When In3Sr7O2 (P2/m) is calculated with MS0, the DOS within ~0.4 eV of EF is 0.422 states/eV per atom.
When an atomically thin sheet of Ge2SbS3 (P2_1/m) (2-layer slab) is calculated with rVV10, the calculated VBM–CBM gap is 0.00 eV.
When a neutral missing lithium atom (4-fold site) in Tl2Li3Br5 (C2/m) (30 atoms per supercell) is calculated with MGGAC, the calculated largest energy gap near the Fermi level is 3.752 eV and the calculated E_LUMO − E_HOMO is 0.000 eV.
When the neutral copper interstitial in PtNiF6 (R-3) (32 atoms per supercell) is calculated with PBEsol, the maximum atomic displacement in the host lattice is 0.147 Å.
When the (10-11) face of Bi2Sn2Ca (R-3m) (film thickness 7.7 Å) is calculated with PBEsol, the WF is 4.25 eV.
We ran HISS+SOC on a (110)-oriented slab of MgSbSe2Br (roughly 11 angstroms thick, using the ordered phase's crystallographic axes, outermost bromine atoms replaced by iodine) and found that its calculated VBM–CBM gap is 2.40 eV.
We ran SevenNet-l3i5 (machine-learned potential) on the (001) surface of LuNiAl2 (Cmcm) (13.5 Å film) and found that its surface formation energy is 1.52 J m⁻².
We ran HSE06 on the (001) face of CdTl2GeSe4 (I-42m) (film thickness 10.0 Å) and found that its ionisation energy is 5.57 eV.
We ran r2SCAN on zinc at the aluminum position in AlAgSe2O8 (C2/m) (1-in-4 replacement) (remark: doubtful) and found that its total magnetization of the cell is 0.260 Bohr magnetons and its largest on-site spin moment is 0.189 Bohr magnetons.
When bismuth at the platinum position (site 3 of 3) in a sheet of ordered PtS1.5Se0.5 (1-in-12 replacement) is calculated with HSE06, the WF is 5.40 eV.
When the (100) face of MnCoCaGe2 (I-4m2) (film thickness 5.9 Å) is calculated with LDA, the net spin moment is 0.59 μB/atom.
When BiSnCsI6 (P-31c) is calculated with PET-OMAD-S+D3(BJ) (machine-learned potential) (remark: doubtful: it relaxed to a cell whose proportions differ from the given one's by over 8%), the volume is 45.3 Å³ per atom.
We ran r2SCAN on the (101) surface of BaMgPF (P4/nmm) (7.8 Å film) and found that its surface formation energy is 0.77 J m⁻².
When Sn4Au5 (I4/m) is calculated with BEEF-vdW (remark: doubtful: it includes the strain energy of another functional's geometry), the heat of formation is 0.02 eV atom⁻¹.
We ran MACE-MPA-0 (machine-learned potential) on a neutral B-on-Al antisite in Fe6Al2B (P-62m) (27-atom cell, from the pure elements) and found that its E_f is 0.56 eV.
We ran PBEsol on a neutral missing arsenic atom (site 2 of 3) in Ga7InP2As6 (Cmm2) (relative to the pure elements, supercell of 32 atoms) and found that its E_f is 2.51 eV.